According to r²SCAN+rVV10, Si(OEt)4 adsorbed on Ru(0001), with a quarter layer of O in hcp hollows (2×2) (coverage 0.99 per nm², intact) has a closest bonding distance of adsorbate O to surface Ru of 2.42 angstrom, a largest C-O bond length change upon adsorption of 0.038 angstrom, a largest Si-O bond length change upon adsorption of 0.033 angstrom and a largest C-H bond length change upon adsorption of 0.016 angstrom. According to rev-vdW-DF2, SiMe3(OMe) adsorbed on bare RuO2(110) (molecular adsorbate, areal density 0.85 nm⁻²) (remark: at best metastable, as a reacted form is lower in r2SCAN+rVV10) has a closest bonding distance of adsorbate O to surface Ru of 2.19 angstrom. According to r²SCAN+rVV10, N2O adsorbed on bare RuAl(110) (coverage 1.00 per nm², intact) (remark: at best metastable, as a reacted form is lower in r2SCAN+rVV10) has a closest bonding distance of adsorbate O to surface Ru of 2.03 angstrom, a closest bonding distance of adsorbate N to surface Ru of 1.88 angstrom, a largest N-O bond length change upon adsorption of 0.170 angstrom and a largest N-N bond length change upon adsorption of 0.080 angstrom.